{"compound": "clean (110) surface of molybdenum", "system": "reaction Ru(tmm)(CO)3 → C7H5O3Ru* + H* (by C-H scission; Ru(tmm)(CO)3 = tricarbonyl(trimethylenemethane)ruthenium) at a full inhibitor layer of (dimethylamino)trimethylsilane (bound by SiMe3(NMe2) → SiC5H14N* + ½ H2; 2.0 per nm²), 1.54 nm² periodic slab, gas held at 10 Pa", "method": "transition-state theory on rev-vdW-DF2//r2SCAN+rVV10", "remark": "not checked against measurements; from a constrained structure, not a true saddle; its electronic state is in doubt; the top may be a constrained point on the way into the layer; with estimated vibrations", "log10 of the rate constant from the adsorbed state in s⁻¹ at 250 °C": 6.1}
{"compound": "amorphous Al2O3 with 7.2 OH/nm²", "system": "reaction Mo(CO)6 → Mo(CO)5* + CO at a full inhibitor layer of butanoic acid (bound by nPrCOOH + OH* → C4H7O2* + H2O; 4.5 per nm²), less one molecule per cell,, 1.11 nm² periodic slab, gas held at 10 Pa", "method": "transition-state theory on ωB97M-V//r2SCAN+rVV10", "remark": "not checked against measurements; an unconfirmed saddle; one patch of a glass that a learned potential made; the reference layer relaxed to a lower form; the slab has a lower form; with estimated vibrations", "log10 of the rate constant from the adsorbed state in s⁻¹ at 250 °C": -7.3}
{"compound": "amorphous SiO2 with a methylated surface, used as a model of SiOCH, having 2.8 Si-CH3 and 1.4 OH per square nanometer", "system": "reaction OH* + Si(nBu)(OH)3 → C4H11O3Si* + H2O (Si(nBu)(OH)3 = butyltrihydroxysilane), 1.45 nm² periodic slab, gas held at 10 Pa", "method": "transition-state theory on optB88-vdW//r2SCAN+rVV10", "remark": "r2SCAN+rVV10 missed its lab check on sticking probabilities; one patch of a glass that a learned potential made; the slab may have a lower form; with estimated vibrations", "log10 of the rate constant from the adsorbed state in s⁻¹ at 250 °C": -1.7}
{"compound": "amorphous Ta2O5 with 4.7 OH per nm²", "system": "reaction O-H* + MoCl5 → O-MoCl4* + HCl at a full inhibitor layer of ethanol (bound by EtOH + OH* → C2H5O* + H2O; 4.7 per nm²), less one molecule per cell,, 1.27 nm² cell, gas at 10 Pa", "method": "transition-state theory on optB88-vdW//r2SCAN+rVV10", "remark": "not checked against measurements; a surface atom is drawn up, over an unknown barrier; from a constrained structure, not a true saddle; one patch of a glass that a learned potential made; the slab has a lower form; the top may be a constrained point on the way into the layer; with estimated vibrations", "log10 of the rate constant from the adsorbed state in s⁻¹ at 400 °C": 6.1}
{"compound": "clean (110) surface of tungsten", "system": "reaction Mo(PhEt)2 → C16H19Mo* + H* (by C-H scission; Mo(PhEt)2 = bis(ethylbenzene)molybdenum) at a full inhibitor layer of acetic acid (bound by AcOH → C2H3O2* + ½ H2; 7.4 per nm²), 1.48 nm² periodic slab, gas held at 10 Pa", "method": "transition-state theory on optB88-vdW//r2SCAN+rVV10", "remark": "not checked against measurements; a structure isn't fully relaxed; from a constrained structure, not a true saddle; the inhibitors move aside, over an unknown barrier; with estimated vibrations", "log10 of the rate constant from the adsorbed state in s⁻¹ at 250 °C": -35.9}
{"compound": "clean (0001) surface of ruthenium", "system": "reaction [C4H10O3P]H* + Hf(MeCp)2Me(OMe) → [C4H10O3P]Hf(MeCp)2(OMe)* + CH4 (Hf(MeCp)2Me(OMe) = methoxo(methyl)bis(methylcyclopentadienyl)hafnium) at a full inhibitor layer of butylphosphonic acid (bound by BuPO3H2 → PC4H10O3* + ½ H2; 5.7 per nm²), less one molecule per cell,, 1.57 nm² periodic slab, gas held at 10 Pa", "method": "transition-state theory on rev-vdW-DF2//r2SCAN+rVV10", "remark": "not checked against measurements; from a constrained structure, not a true saddle; the reference layer relaxed to a lower form; with estimated vibrations", "log10 of the rate constant from the adsorbed state in s⁻¹ at 250 °C": -26.6}
{"compound": "(2×1)-reconstructed Si(100) with each dimer capped by one OH and one H (OH groups all on the same side of the row)", "system": "reaction Si-H* + SiMe3(NMe2) → Si-SiMe3* + HNMe2 (SiMe3(NMe2) = (dimethylamino)trimethylsilane), 1.18 nm² periodic slab, gas held at 10 Pa", "method": "transition-state theory on optB88-vdW//r2SCAN+rVV10", "remark": "r2SCAN+rVV10 missed its lab check on sticking probabilities; with estimated vibrations", "log10 of the rate constant from the adsorbed state in s⁻¹ at 250 °C": -4.1}
{"compound": "amorphous Si3N4 surface with 4.3 NH2 nm⁻² and 4.3 NH nm⁻²", "system": "reaction N-H* + HfCp2Cl2 → N-Hf(C5H5)2Cl* + HCl (HfCp2Cl2 = dichlorobis(cyclopentadienyl)hafnium) at a full inhibitor layer of acetic acid (bound by AcOH + NH2* → C2H3O2* + NH3; 4.3 per nm²), less one molecule per cell,, 1.16 nm² periodic slab, gas held at 10 Pa", "method": "transition-state theory on ωB97M-V//r2SCAN+rVV10", "remark": "not checked against measurements; its edge-sharing tetrahedra may be unusually reactive; one patch of a glass that a learned potential made; the slab has a lower form; with estimated vibrations", "log10 of the rate constant from the adsorbed state in s⁻¹ at 250 °C": -17.2}
{"compound": "amorphous HfO2 with 6.7 OH/nm²", "system": "reaction O-[C3H9Si]* + Hf(NMe2)4 → O-Hf(NMe2)3* + [C3H9Si]NMe2 (Hf(NMe2)4 = tetrakis(dimethylamido)hafnium) at a full inhibitor layer of (diethylamino)trimethylsilane (bound by SiMe3(NEt2) + H* → SiC3H9* + C4H11N; 2.5 per nm²), 1.19 nm² periodic slab, gas held at 10 Pa", "method": "transition-state theory on rev-vdW-DF2//r2SCAN+rVV10", "remark": "not checked against measurements; an unconfirmed saddle; one patch of a glass that a learned potential made; other bonds change too; with estimated vibrations", "log10 of the rate constant from the adsorbed state in s⁻¹ at 250 °C": -10.3}
{"compound": "clean TiN(100) surface", "system": "reaction MoCp2H2 → MoH2(C5H5)* + C5H5* (MoCp2H2 = bis(cyclopentadienyl)dihydridomolybdenum) at a full inhibitor layer of butanethiol (bound by BuSH → C4H9S* + ½ H2; 5.6 per nm²), less one molecule per cell,, 1.78 nm² periodic slab, gas held at 10 Pa", "method": "transition-state theory on rev-vdW-DF2//r2SCAN+rVV10", "remark": "not checked against measurements; from a constrained structure, not a true saddle; the inhibitors move aside, over an unknown barrier; the reference layer relaxed to a lower form; with estimated vibrations", "log10 of the rate constant from the adsorbed state in s⁻¹ at 250 °C": -22.8}
{"compound": "clean (111) surface of copper", "system": "reaction HfCpCl3 → Hf(C5H5)Cl2* + Cl* (HfCpCl3 = trichloro(cyclopentadienyl)hafnium) at a full inhibitor layer of acetylacetone (enol) (bound by Hacac → C5H7O2* + ½ H2; 2.7 per nm²), 1.48 nm² periodic slab, gas held at 10 Pa", "method": "transition-state theory on rev-vdW-DF2//r2SCAN+rVV10", "remark": "not checked against measurements; a higher saddle may lie on the way; the inhibitors move aside, over an unknown barrier; with estimated vibrations", "log10 of the rate constant from the adsorbed state in s⁻¹ at 250 °C": 1.6}
{"compound": "bare Si0.5Ge0.5(100), with buckled dimers (p(2×2))", "system": "reaction PH2(tBu) → PH2* + tBu* (PH2(tBu) = (tert-butyl)phosphine), 1.22 nm² cell, gas at 10 Pa", "method": "transition-state theory on HSE06-D3(BJ)//r2SCAN+rVV10", "remark": "r2SCAN+rVV10 missed its lab check on sticking probabilities; a lower path may exist; one random arrangement of the alloy; with estimated vibrations", "log10 of the rate constant from the adsorbed state in s⁻¹ at 250 °C": -15.0}
{"compound": "amorphous WO3 with 4.1 OH per nm² (a model of tungsten's native oxide)", "system": "reaction O-H* + Hf(MeCp)2Me(OMe) → O-Hf(MeCp)2(OMe)* + CH4 (Hf(MeCp)2Me(OMe) = methoxo(methyl)bis(methylcyclopentadienyl)hafnium), 1.46 nm² cell, gas at 10 Pa", "method": "transition-state theory on optB88-vdW//r2SCAN+rVV10", "remark": "r2SCAN+rVV10 missed its lab check on sticking probabilities; an approximate top, which may be no true saddle; one patch of a glass that a learned potential made", "log10 of the rate constant from the adsorbed state in s⁻¹ at 250 °C": 10.7}
{"compound": "hydroxylated monoclinic ZrO2(-111), with 4.5 bridging OH per nm², carrying the product of O-H* + MoO2Cl2 → O-MoO2Cl* + HCl", "system": "reaction MoO2Cl* + H2 → (MoO2Cl·H2)* (with its H-H bond parted), 1.33 nm² cell, gas at 10 Pa", "method": "transition-state theory on HSE06-D3(BJ)//r2SCAN+rVV10", "remark": "not checked against measurements; the precursor's own reaction is doubtful; with estimated vibrations", "log10 of the rate constant from the adsorbed state in s⁻¹ at 250 °C": -5.2}